amorphous Al2O3 surface with F at an areal density of 7.2 atoms/nm², surface Al atom (bonded to 4 O; 2.7 Å below the surface's top heavy atom)
functional: r²SCAN ΔSCF on r²SCAN+rVV10 geometries
remark: its lab check passed, but had no case like this; one small patch, and a learned potential made the glass; the surface is metastable, as it has a lower form
ΔBE(Al 2p3/2) vs. the substrate peak: 0.35 eV
initial-state part of BE(Al 2p3/2) − BE(substrate Al 2p3/2): 0.13 eV
Al 2p3/2 final-state shift vs. the substrate line: 0.22 eV